Relaxed structures from a DFT study of Ba on Hf's site next to S on O's site in HfO2 (P21/c); on the O site with 3 Hf at a mean 2.08 Å

They can include metastable forms, forms that only their symmetry keeps from distorting, and reference structures, such as a clean host or a free molecule. Many lattices were held, and may come from another functional. Learned potentials proposed many of the starting structures, and made any amorphous part.

A supercell with the defect (1 Ba, 47 Hf, 95 O and 1 S atoms, charge +1, net moment 1 μB), relaxed in HSE06:
144
Lattice="-4.2489 10.3633 -5.2169 4.2489 10.3633 5.2169 11.0918 -5.1816 -5.2374" pbc="T T T"
Hf 7.584 5.298 -8.859
O 6.121 6.511 -7.885
O 6.616 3.854 -7.701
O 6.653 9.015 -7.72
O 8.437 0.924 -7.067
O 8.481 6.086 -7.101
O 8.487 11.223 -7.07
O 3.345 5.996 -7
Hf 5.089 10.145 -6.759
Hf 5.057 4.957 -6.712
Hf 7.287 2.403 -6.294
Hf 2.244 7.511 -6.287
Hf 7.293 7.551 -6.316
O 8.985 -1.721 -6.04
O 3.91 3.424 -5.987
O 8.985 3.526 -5.996
O 3.938 8.616 -6.044
O 9.001 8.648 -6.034
O -1.216 8.685 -6.034
S -1.773 10.548 -5.476
O 10.826 1.334 -5.382
O 10.836 6.435 -5.351
O 5.743 11.62 -5.361
O 10.82 11.566 -5.366
O 5.74 1.276 -5.324
O 0.633 6.44 -5.327
O 5.735 6.428 -5.32
O 0.798 11.596 -5.308
O 10.751 -4.032 -5.191
O 11.144 -1.099 -5.075
O 6.204 3.929 -5.103
O 1.149 9.071 -5.122
O 6.222 9.108 -5.117
O 8.025 12.057 -4.458
O 8.068 1.735 -4.44
O 2.955 6.916 -4.399
O 8.054 6.89 -4.444
O -1.846 11.808 -4.4
O 3.003 12.105 -4.392
Hf 9.753 -2.391 -4.156
Hf 9.788 2.829 -4.162
Hf 4.685 7.983 -4.152
Hf 9.755 7.985 -4.151
Hf 9.697 13.144 -4.15
Hf 4.634 2.802 -4.118
Hf -0.459 7.962 -4.109
Hf 4.697 13.176 -4.146
Hf -0.221 13.25 -4.101
Hf 6.937 0.235 -3.735
Hf 11.956 0.22 -3.72
Hf 1.738 5.405 -3.726
Hf 6.899 5.388 -3.707
Hf 11.999 5.386 -3.709
Hf 1.819 10.587 -3.681
Hf 6.867 10.568 -3.704
Hf 11.93 10.572 -3.728
Hf 6.87 15.763 -3.712
O 8.598 -0.857 -3.424
O 3.446 4.301 -3.4
O 8.605 4.321 -3.413
O 3.508 9.493 -3.442
O 8.571 9.477 -3.404
O 3.563 14.729 -3.416
O 8.582 14.669 -3.404
O -1.718 9.357 -3.321
O 10.419 1.332 -2.751
O 0.416 4.107 -2.784
O 5.324 11.692 -2.752
O 5.315 1.322 -2.712
O 5.345 6.529 -2.737
O 10.436 6.513 -2.739
O 0.193 6.603 -2.719
O 0.254 11.722 -2.707
O 10.379 11.713 -2.731
O 5.319 16.89 -2.72
O 5.895 -1.388 -2.535
O 10.91 3.843 -2.533
O 5.824 3.863 -2.524
O 5.8 9.019 -2.508
O 10.857 9.032 -2.504
O 0.672 9.075 -2.519
O 5.825 14.194 -2.516
O 0.714 14.253 -2.474
O 7.6 0.856 -1.811
O 2.45 5.948 -1.77
O 7.638 6.066 -1.806
O 12.745 6.061 -1.831
O 2.53 11.235 -1.812
O 7.611 11.24 -1.802
O 2.544 16.456 -1.797
Hf 4.284 5.034 -1.566
Hf 4.217 10.135 -1.568
Hf 4.558 -0.241 -1.541
Hf -0.999 5.01 -1.542
Hf 9.362 4.98 -1.544
Hf -0.902 10.157 -1.526
Hf 9.33 10.168 -1.536
Hf -0.921 15.297 -1.543
Hf 4.255 15.333 -1.544
Ba 1.45 2.624 -1.281
Hf 6.502 2.439 -1.072
Hf 11.55 2.367 -1.124
Hf 1.312 7.559 -1.103
Hf 6.47 7.558 -1.102
Hf 11.545 7.562 -1.106
Hf 1.317 12.726 -1.073
Hf 6.433 12.744 -1.099
Hf 1.265 17.868 -1.077
O 3.62 3.361 -0.802
O 8.235 3.449 -0.83
O 13.247 3.46 -0.832
O 3.053 8.612 -0.83
O 3.032 13.844 -0.818
O 8.126 8.711 -0.749
O 4.896 11.596 -0.195
O 4.905 6.448 -0.116
O 9.954 6.471 -0.12
O 5.377 14.276 0.041
O 10.508 3.952 0.083
O 0.254 9.119 0.09
O 5.326 9.081 0.072
O 10.46 9.133 0.097
O 0.208 14.263 0.098
O 0.169 19.342 0.143
O 5.643 3.959 0.223
O 2.064 6.875 0.779
O 12.252 6.923 0.803
O 7.193 6.98 0.814
O 2.07 12.044 0.762
O 2.08 17.225 0.768
O 7.127 12.08 0.935
Hf 3.733 13.194 1.024
Hf 3.746 7.953 1.075
Hf 8.915 8.019 1.081
Hf 5.922 10.483 1.376
Hf 6.089 5.451 1.546
O 2.603 4.213 1.737
O 2.604 9.448 1.818
O 2.412 14.58 1.818
O 7.73 9.598 1.949
O 4.43 11.547 2.319
O 4.438 6.514 2.497
O 4.968 9.029 2.733
Hf 3.36 10.152 3.715
